Calculated properties

A neutral vacant Ge site (site 1 of 9) in monoclinic Ge9Si5 in Cm (42-atom cell, Si-rich growth conditions) was studied in DFT (LDA) (remark: doubtful: it includes the strain energy of another functional's geometry), where its formation enthalpy equals 2.92 eV.
cubic CoNiAs in F-43m was studied in DFT-r2SCAN, where its a-axis lattice constant equals 5.367 Å, its density equals 8.273 g/cm³, its nearest-neighbor distance averaged over all atoms equals 2.324 Å and its shortest nearest-neighbor distance equals 2.324 Å.
Within DFT-HSE06, an As atom occupying a Ge lattice site (4-fold site) in tetragonal ZrCuGe2 in P4/nmm (1-in-16 replacement) is found to have a substitution energy of -0.83 eV.
Within DFT-PBEsol, a (010)-oriented orthorhombic La6ZnIn5 surface in Cmmm (16.4-Å-thick slab) (remark: doubtful: the cells may differ in a second way, such as a distortion that only some of them made, so their differences needn't come from the stated change) is found to have an electronic DOS in a window of about ±0.2 eV centered on the Fermi energy of 0.730 states/eV per atom.
a (001)-oriented pyroxene-type BiGaO3 surface (9.9-Å-thick slab) was studied in HISS, where its E_vac − E_CBM equals 2.17 eV.
The (0001) surface of CrAl3 in P63/mmc (9.1 Å film) was studied in DFT-HSE06 (remark: doubtful), where its WF equals 4.29 eV.
A 2D slab of monoclinic ZrTeS4 in C2/m (2 layers thick) was studied in MS-B86bl, where its theoretical Eg equals 1.30 eV.
rhombohedral SrGeF6 in R-3m was studied in DFT-HSE06, where its volume per atom equals 12.7 Å³/atom.